DFT results

We ran transition-state theory on rev-vdW-DF2//r2SCAN+rVV10 on the reaction SiHCl3(g) → SiHCl2* + Cl* (dissociative adsorption) at the two atoms of one dimer (bare Ge and bare Ge) on otherwise H-covered Si0.75Ge0.25(001)-2×1, strained to the lattice of Si (−1.0%) (2.36 nm² cell) (remark: r2SCAN+rVV10 missed its lab check on barriers; one random arrangement of the alloy) and found that its log10 of the reaction rate per free site in s⁻¹ from the gas at 1 Torr and 400 °C is -0.2, its log10 of the reaction rate per free site in s⁻¹ from the gas at 1 Torr and 600 °C is 0.2, its log10 of the reaction rate per free site in s⁻¹ from the gas at 1 Torr and 800 °C is 0.4, its log10 of the reaction rate per free site in s⁻¹ from the gas at 1 Torr and 1000 °C is 0.6, its log k (base 10, s⁻¹) referenced to the adsorbed state, T = 400 °C is 8.3 and its log k (base 10, s⁻¹) referenced to the adsorbed state, T = 600 °C is 9.1.

When the reaction H2(g) + Cl* → H* + HCl(g) (exchange with a surface group; the two bonds swap partners) at a surface Si atom on Cl-terminated Si(001)-(2×1) with a subsurface Ge neighbour (one atom, just below the reaction site) (2.36 nm² cell) is calculated with transition-state theory on HSE06-D3(BJ)//r2SCAN+rVV10 (remark: not checked against measurements), the log10 of the reaction rate per free site in s⁻¹ from the gas at 1 Torr and 400 °C is -10.7, the log10 of the reaction rate per free site in s⁻¹ from the gas at 1 Torr and 600 °C is -7.2, the log10 of the reaction rate per free site in s⁻¹ from the gas at 1 Torr and 800 °C is -5.1 and the log10 of the reaction rate per free site in s⁻¹ from the gas at 1 Torr and 1000 °C is -3.6.

We ran transition-state theory on HSE06-D3(BJ)//r2SCAN+rVV10 on the reaction Si-H* + InMe3 → Si-InMe2* + CH4 (ligand exchange on a hydrogen-ended surface) on hydrogen-terminated Si(111) surface with one H atom bonded to each topmost Si (1.15 nm² cell) (remark: not checked against measurements) and found that its log10 of the reaction rate per free site (s⁻¹) from the gas phase at 1 Torr and 100 °C is -8.2, its log10 of the reaction rate per free site (s⁻¹) from the gas phase at 1 Torr and 200 °C is -6.4, its log10 of the reaction rate per free site (s⁻¹) from the gas phase at 1 Torr and 300 °C is -5.2, its log10 of the reaction rate per free site (s⁻¹) from the gas phase at 1 Torr and 400 °C is -4.3, its decadic logarithm of the unimolecular rate constant (s⁻¹) for reaction of the adsorbed complex at 100 °C is -3.8 and its decadic logarithm of the unimolecular rate constant (s⁻¹) for reaction of the adsorbed complex at 200 °C is -0.6.

We ran transition-state theory on r2SCAN+rVV10 on the etch step (*O)2SiF(OH) + HF(g) → (*O)SiF2(OH) + *OH (HF breaking the Si-O back bond) on OH-covered SiO2 (0001) surface (α-quartz model) with 9.7 silanediol-type hydroxyls per nm², counted as OH (1.44 nm² cell) (remark: this method missed its lab check on barriers) and found that its log10 of the reaction rate per free site (s⁻¹) from the gas at 1 Torr and 25 °C is -15.5, its log10 of the reaction rate per free site (s⁻¹) from the gas at 1 Torr and 250 °C is -7.8, its log10 of the reaction rate per free site (s⁻¹) from the gas at 1 Torr and 600 °C is -3.6, its common logarithm of the elementary-step rate constant in s⁻¹ at 25 °C, referenced to the adsorbed state is -14.3, its common logarithm of the elementary-step rate constant in s⁻¹ at 250 °C, referenced to the adsorbed state is -2.8 and its common logarithm of the elementary-step rate constant in s⁻¹ at 600 °C, referenced to the adsorbed state is 3.3.